Compound; System; Functional; Remark; Result
monoclinic (P21/c) HfO2 with Mg on 6.25% of the cation sites and compensating vacancies on 3.12% of the O sites; clamped to the polar phase's (001) plane at +2% biaxial strain, in its own lowest orientation, one quasi-random Hf30Mg2O62 cell; r2SCAN meta-GGA; not checked against measurements; "mean static permittivity (at fixed strain) 17.0; static permittivity normal to the film (at fixed strain, with its long axis in the film's plane and its twofold axis in the film's plane) 18.5; mean optical permittivity 4.41; lowest principal static permittivity (at fixed strain) 14.8; middle principal static permittivity (at fixed strain) 17.5; highest principal static permittivity (at fixed strain) 18.6"
charge-compensated W-doped polar orthorhombic Hf0.5Zr0.5O2 (Pca2_1) with W on 6.25% and vacancies on 3.12% of the cation sites; 0 GPa, Zr15Hf14W2O64 quasirandom supercell, single configuration; DFT-LDA; -; "mean static permittivity (at fixed strain) 23.3; static permittivity along the long axis a (at fixed strain) 21.4; static permittivity along b (at fixed strain) 24.8; static permittivity along the polar axis c (at fixed strain) 23.6"
anatase TiO2:Hf (4 Hf_Ti per 8 f.u.); one quasirandom arrangement, sp. gr. P21, ideal anatase axes labeled so that a ≤ b, monodomain at T = 0 K, cell parameters fixed at zero-stress values; r2SCAN+rVV10 with PBEsol's Born charges and ε∞; "this method missed its lab check; the cell is polar, so this may be a frozen ferroelectric's response"; "mean static permittivity 45.7; static permittivity along a 58.0; static permittivity along b 58.0; static permittivity along c 21.0"
t-phase ZrO2 (P42/nmc) with 18.8% Fe (cation-site basis) and 4.69% compensating O vacancies (O-site basis); 0 GPa, Zr26Fe6O61 quasirandom supercell, single configuration; DFT-LDA; "the same calculation in r2SCAN+rVV10 missed its lab check; the gap is narrow, which makes responses unsure"; "mean static permittivity (at fixed strain) 36.1; lowest principal static permittivity (at fixed strain) 24.7; middle principal static permittivity (at fixed strain) 38.2; highest principal static permittivity (at fixed strain) 45.5"
Ag-substituted m-phase ZrO2 (P21/c) with an Ag cation fraction of 6.25% and a compensating O-vacancy fraction of 4.69%; 0 GPa, Zr30Ag2O61 quasirandom supercell, single configuration; DFT-LDA; -; "mean static permittivity (at fixed strain) 18.8; lowest principal static permittivity (at fixed strain) 16.0; middle principal static permittivity (at fixed strain) 19.6; highest principal static permittivity (at fixed strain) 20.7"
monoclinic (P21/c) ZrO2 with La on 6.25% of the cation sites and Ta on 6.25% of the cation sites; stress-free, one quasi-random Zr28La2Ta2O64 cell; DFT-LDA; -; "mean static permittivity (at fixed strain) 20.7; lowest principal static permittivity (at fixed strain) 16.7; middle principal static permittivity (at fixed strain) 21.8; highest principal static permittivity (at fixed strain) 23.7"
t-phase HfO2 (P42/nmc) with 12.5% Y (cation-site basis) and 3.12% compensating O vacancies (O-site basis); in-plane lattice fixed to the polar phase's (001) plane at 0% biaxial strain, most stable orientation of this phase, one Hf28Y4O62 special quasirandom structure; r2SCAN meta-GGA; "the same calculation in r2SCAN+rVV10 missed its lab check; the tetragonal cell is distorted, and is tetragonal only on average"; "mean static permittivity (at fixed strain) 31.0; static permittivity normal to the film (at fixed strain, with its fourfold axis in the film's plane) 40.7; lowest principal static permittivity (at fixed strain) 20.2; middle principal static permittivity (at fixed strain) 31.9; highest principal static permittivity (at fixed strain) 40.8"
polar orthorhombic (space group No. 29) Hf0.5Zr0.5O2 co-substituted with La (12.5% of cation sites) and Ge (6.25% of cation sites) plus compensating O-site vacancies (3.12% of O sites); 0 GPa, Hf13Zr13La4Ge2O62 quasirandom supercell, single configuration; r2SCAN+rVV10; -; "mean static permittivity (at fixed strain) 24.9; static permittivity along the long axis a (at fixed strain) 22.5; static permittivity along b (at fixed strain) 25.8; static permittivity along the polar axis c (at fixed strain) 26.3"
perovskite SrTiO3 with 1 Zr for Ti in 4 formula units; (001) film clamped to the lattice of SrVO3, space group P4, pseudocubic axes a ≤ b, single domain at 0 K and fixed strain; DFT-LDA; "the same calculation in r2SCAN+rVV10 missed its lab check; for one orientation of the dopants; the cell is polar, so this may be a frozen ferroelectric's response; omits the quantum motion that keeps real SrTiO3 non-polar"; "mean static permittivity 49.9; static permittivity normal to the film 40.1; static permittivity along a 54.7; static permittivity along b 54.7; static permittivity along c 40.1"
t-phase HfO2 (P42/nmc) with 18.8% Sc (cation-site basis) and 4.69% compensating O vacancies (O-site basis); 0 GPa, Hf26Sc6O61 quasirandom supercell, single configuration; HSE06 hybrid DFT; "the same calculation in r2SCAN+rVV10 missed its lab check; the tetragonal cell is distorted, and is tetragonal only on average; nearer to cubic than to tetragonal"; "mean static permittivity (at fixed strain) 23.3; lowest principal static permittivity (at fixed strain) 21.4; middle principal static permittivity (at fixed strain) 23.1; highest principal static permittivity (at fixed strain) 25.3"
scandium and vanadium co-doped ZrO2, monoclinic P21/c polymorph, 6.25% and 6.25% of cation sites respectively; 0 GPa, Zr28Sc2V2O64 quasirandom supercell, single configuration; r2SCAN meta-GGA; -; "mean static permittivity (at fixed strain) 21.9; lowest principal static permittivity (at fixed strain) 16.9; middle principal static permittivity (at fixed strain) 23.3; highest principal static permittivity (at fixed strain) 25.5"
t-phase Hf0.5Zr0.5O2 (P42/nmc) with 6.25% Yb (cation-site basis) and 1.56% compensating O vacancies (O-site basis); 0 GPa, Hf15Zr15Yb2O63 quasirandom supercell, single configuration; r2SCAN meta-GGA; the same calculation in r2SCAN+rVV10 missed its lab check; "mean static permittivity (at fixed strain) 58.7; lowest principal static permittivity (at fixed strain) 20.1; middle principal static permittivity (at fixed strain) 65.4; highest principal static permittivity (at fixed strain) 90.6"
strontium and tantalum co-doped tetragonal-phase ZrO2 (P42/nmc), at 3.12% and 6.25% of cation sites, respectively; 0 GPa, Zr29Ta2SrO64 quasirandom supercell, single configuration; DFT-LDA; the same calculation in r2SCAN+rVV10 missed its lab check; "mean static permittivity (at fixed strain) 41.7; lowest principal static permittivity (at fixed strain) 23.9; middle principal static permittivity (at fixed strain) 47.4; highest principal static permittivity (at fixed strain) 53.8"
t-phase HfO2 (P42/nmc) with 6.25% Al (cation-site basis) and 1.56% compensating O vacancies (O-site basis); in-plane lattice fixed to the polar phase's (111) plane at -3% biaxial strain, most stable orientation of this phase, one Hf30Al2O63 special quasirandom structure; DFT (PBEsol); "the same calculation in r2SCAN+rVV10 missed its lab check; the tetragonal cell is distorted, and is tetragonal only on average"; "mean static permittivity (at fixed strain) 21.6; static permittivity normal to the film (at fixed strain, with its fourfold axis at about 55° to the film's normal) 20.7; lowest principal static permittivity (at fixed strain) 17.6; middle principal static permittivity (at fixed strain) 20.8; highest principal static permittivity (at fixed strain) 26.3"
superlattice of alternating (001) layers of anatase TiO2 and HfO2; 2 and 2 cation planes in turn, stress-free, space group P21/m, the ideal anatase cell's axes a ≤ b, single domain at 0 K and fixed strain; DFT-LDA; the same calculation in r2SCAN+rVV10 missed its lab check; "mean static permittivity 28.5; static permittivity normal to the layers 16.5; static permittivity along a 41.8; static permittivity along b 26.7; static permittivity along c 16.8"
rutile-structured TiO2 with 2 aluminum substituted for titanium and 1 missing oxygen atom per 8 formula units; lowest arrangement found, (100) film clamped to the lattice of RuO2, space group Cm, the ideal rutile cell's axes, single domain at 0 K and fixed strain; DFT-LDA; "the same calculation in r2SCAN+rVV10 missed its lab check; functionals give different space groups; the cell is polar, so this may be a frozen ferroelectric's response; undoped rutile TiO2 comes out much too soft"; "mean static permittivity 46.7; static permittivity normal to the film 33.0; static permittivity along a 33.0; static permittivity along b 33.0; static permittivity along c 74.0"
rocksalt MgO with 4 Mg replaced by Be in a supercell of 16 formula units; lowest arrangement found, stress-free, space group Pmn21, pseudocubic axes a ≤ b ≤ c, single domain at 0 K and fixed strain; DFT (PBEsol); "the same calculation in r2SCAN+rVV10 missed its lab check; r2SCAN+rVV10 misses the rise in permittivity seen in real (Be,Mg)O films"; "mean static permittivity 9.01; static permittivity along a 8.96; static permittivity along b 8.96; static permittivity along c 9.10"
tetragonal (P42/nmc) HfO2 with Ti on 6.25% of the cation sites; clamped to the polar phase's (111) plane at -3% biaxial strain, in its own lowest orientation, one quasi-random Hf30Ti2O64 cell; r2SCAN meta-GGA; "the same calculation in r2SCAN+rVV10 missed its lab check; the tetragonal cell is distorted, and is tetragonal only on average; linear only in small fields"; "mean static permittivity (at fixed strain) 35.5; static permittivity normal to the film (at fixed strain, with its fourfold axis at about 55° to the film's normal) 33.7; lowest principal static permittivity (at fixed strain) 15.5; middle principal static permittivity (at fixed strain) 43.3; highest principal static permittivity (at fixed strain) 47.8"
HfO2, polar orthorhombic phase (Pca21); (111) thin film under -1% biaxial strain; DFT-LDA; not checked against measurements; "mean static permittivity (at fixed strain) 20.5; static permittivity normal to the film (at fixed strain) 21.2; mean optical permittivity 5.17; static permittivity along the long axis a (at fixed strain) 18.5; static permittivity along b (at fixed strain) 22.6; static permittivity along the polar axis c (at fixed strain) 20.4"
Sr-site-substituted SrTiO3 in the perovskite structure (3 Ba per 4 f.u.); lowest arrangement found, (001) film at -3% biaxial strain, space group P4mm, pseudocubic axes a ≤ b, single domain at 0 K and fixed strain; r2SCAN+rVV10 with PBEsol's Born charges and ε∞; "this method missed its lab check; for one orientation of the dopants; the cell is polar, so this may be a frozen ferroelectric's response; omits the quantum motion that keeps real SrTiO3 non-polar"; "mean static permittivity 56.6; static permittivity normal to the film 21.2; static permittivity along a 74.3; static permittivity along b 74.3; static permittivity along c 21.2"
Si:HfO2 (monoclinic P21/c, 12.5% cation substitution, adjacent cation planes ⊥ polar-phase a axis filled in sequence); unstrained Hf28Si4O64 supercell; DFT (PBEsol); -; "mean static permittivity (at fixed strain) 18.0; lowest principal static permittivity (at fixed strain) 14.9; middle principal static permittivity (at fixed strain) 18.9; highest principal static permittivity (at fixed strain) 20.3"
t-phase ZrO2 (P42/nmc) with 3.12% Mg (cation-site basis) and 1.56% compensating O vacancies (O-site basis); 0 GPa, Zr31MgO63 quasirandom supercell, single configuration; HSE06 hybrid DFT; the same calculation in r2SCAN+rVV10 missed its lab check; "mean static permittivity (at fixed strain) 52.9; lowest principal static permittivity (at fixed strain) 19.2; middle principal static permittivity (at fixed strain) 67.0; highest principal static permittivity (at fixed strain) 72.6"
polar orthorhombic (Pca21) ZrO2 with Y on 6.25% of the cation sites and compensating vacancies on 1.56% of the O sites, with the dopants filling adjacent cation planes in turn, normal to the polar phase's c axis; stress-free, Zr30Y2O63 cell; DFT (PBEsol); -; "mean static permittivity (at fixed strain) 29.7; mean optical permittivity 5.42; static permittivity along the long axis a (at fixed strain) 23.0; static permittivity along b (at fixed strain) 30.8; static permittivity along the polar axis c (at fixed strain) 35.4"
monoclinic (P21/c) HfO2 with Si on 9.38% of the cation sites; stress-free, one quasi-random Hf29Si3O64 cell; r2SCAN+rVV10; the monoclinic phase is strongly distorted; "mean static permittivity (at fixed strain) 18.4; lowest principal static permittivity (at fixed strain) 15.3; middle principal static permittivity (at fixed strain) 18.5; highest principal static permittivity (at fixed strain) 21.2"
monoclinic (P21/c) HfO2 with uncompensated vacancies on 3.12% of the O sites; clamped to the polar phase's (111) plane at +2% biaxial strain, in its own lowest orientation, Hf32O62 cell; DFT (PBEsol); not checked against measurements; "mean static permittivity (at fixed strain) 19.7; static permittivity normal to the film (at fixed strain, with its long axis at about 55° to the film's normal, its twofold axis at about 55° to the film's normal and the normal within its obtuse angle) 20.3; mean optical permittivity 5.66; lowest principal static permittivity (at fixed strain) 16.3; middle principal static permittivity (at fixed strain) 21.2; highest principal static permittivity (at fixed strain) 21.5"
ZrO2 (polar orthorhombic Pca2₁) doped with Bi on 12.5% of the cation sublattice and charge-balanced by vacancies on 3.12% of O sites; 0 GPa, Zr28Bi4O62 quasirandom supercell, single configuration; HSE06 hybrid DFT; -; "mean static permittivity (at fixed strain) 28.4; static permittivity along the long axis a (at fixed strain) 23.6; static permittivity along b (at fixed strain) 29.1; static permittivity along the polar axis c (at fixed strain) 32.6"
anatase TiO2:Te (3 Te_Ti per 8 f.u.); one quasirandom arrangement, sp. gr. P1, ideal anatase axes labeled so that a ≤ b, monodomain at T = 0 K, cell parameters fixed at zero-stress values; r2SCAN+rVV10 with PBEsol's Born charges and ε∞; "this method missed its lab check; the anatase cell is partly reconstructed; the cell is polar, so this may be a frozen ferroelectric's response"; "mean static permittivity 32.7; static permittivity along a 21.4; static permittivity along b 28.3; static permittivity along c 48.4"
polar orthorhombic (space group No. 29) Hf0.5Zr0.5O2 co-substituted with Y (6.25% of cation sites) and Sc (6.25% of cation sites) plus compensating O-site vacancies (3.12% of O sites); 0 GPa, Hf14Zr14Y2Sc2O62 quasirandom supercell, single configuration; DFT (PBEsol); the polar phase is strongly distorted; "mean static permittivity (at fixed strain) 39.4; static permittivity along the long axis a (at fixed strain) 22.6; static permittivity along b (at fixed strain) 34.6; static permittivity along the polar axis c (at fixed strain) 61.1"
(110)-oriented TiO2/ZrO2 superlattice in the rutile structure; 1 and 3 cation planes in turn, stress-free, space group Pm, the ideal rutile cell's axes a ≤ b, single domain at 0 K and fixed strain; r2SCAN+rVV10 with PBEsol's Born charges and ε∞; "this method missed its lab check; the cell is polar, so this may be a frozen ferroelectric's response; undoped rutile TiO2 comes out much too soft"; "mean static permittivity 35.6; static permittivity normal to the layers 39.4; static permittivity along a 37.2; static permittivity along b 37.2; static permittivity along c 32.4"
(001)-oriented TiO2/SnO2 superlattice in the rutile structure; 5 and 1 cation planes in turn, stress-free, space group Cmcm, the ideal rutile cell's axes a ≤ b, single domain at 0 K and fixed strain; r2SCAN+rVV10 with PBEsol's Born charges and ε∞; "this method missed its lab check; the rutile cell can't hold a distortion that may lower it; undoped rutile TiO2 comes out much too soft"; "mean static permittivity 189; static permittivity normal to the layers 261; static permittivity along a 154; static permittivity along b 154; static permittivity along c 261"
m-Hf0.5Zr0.5O2 (space group P21/c) with substitutional Y at 12.5% and Ce at 6.25% of cation sites plus charge-compensating vacancies at 3.12% of O sites; 0 GPa, Hf13Zr13Y4Ce2O62 quasirandom supercell, single configuration; r2SCAN meta-GGA; the monoclinic phase is strongly distorted; "mean static permittivity (at fixed strain) 19.4; lowest principal static permittivity (at fixed strain) 17.7; middle principal static permittivity (at fixed strain) 19.1; highest principal static permittivity (at fixed strain) 21.4"
monoclinic (P21/c) Hf0.5Zr0.5O2 with C on 6.25% of the cation sites; stress-free, one quasi-random Hf15Zr15C2O64 cell; r2SCAN meta-GGA; -; "mean static permittivity (at fixed strain) 17.7; lowest principal static permittivity (at fixed strain) 15.5; middle principal static permittivity (at fixed strain) 18.4; highest principal static permittivity (at fixed strain) 19.1"